Compound	Space group	System	Method	Cubic forces at classical thermal displacements percent of harmonic	Four phonon percent of heat carrying phonons scattering	Tunnelling percent of conductivity
TiNi4GeO8	F-43m, no. 216	at 300 kelvin	r²SCAN+U	16	3	2